{"formula": "LaGeSbO6", "sg": "P312", "case": "temperature: 300", "xc": "r²SCAN", "LTC in the direction of easiest heat flow at 300 K from the phonon Boltzmann equation at the r2SCAN level [W/mK]": 9.64, "Tr(κL)/3 of the isotopically pure material at 300 K (BTE, r2SCAN functional) [W/mK]": 8.87, "Γ_4ph/Γ_total of heat-carrying phonons at 300 K (r2SCAN, BTE) [%]": 4.2, "phonon mean-free-path at a normalised accumulated thermal conductivity of 0.5 at 300 K (Peierls–Boltzmann equation, r²SCAN) [nm]": 28.3, "r2SCAN-BTE κl ∥ a at 300 K [W/mK]": 9.64, "lattice thermal conductivity along the b axis at 300 K (BTE, r2SCAN) [W/mK]": 9.64}
{"formula": "CoFe6Ti", "sg": "I4/mmm", "xc": "r²SCAN", "mean atomic volume [Å3/atom]": 12.0}